Calculated properties

| Compound | Symmetry | Method | Remark | Energy relative to the I41md structure [meV/atom] |
|---|---|---|---|---|
| ZrTe | F-43m | LDA | doubtful: it includes the strain energy of another functional's geometry | 961.4 |